Sc3Zn2Ga in P-3m1, neutral interstitial nitrogen atom, 36-site supercell by r²SCAN+SOC → electronic DOS in a window of about ±0.4 eV centered on the Fermi energy 0.600 states/eV per atom
TiSn4S5Se5, neutral selenium vacancy (site 4 of 5) in a sheet, 30-site supercell by HISS (remark: doubtful) → electron affinity 5.32 eV
(100)-oriented SrMnRhGe2 surface in I-4m2, 6.2 Å slab by GGA-PBEsol → surface energy 1.39 J/m²
(10-10)-oriented Ag2V3S6Te surface in P-62m, 4.7 Å slab by PBEsol+DMFT → calculated E_g 0.00 eV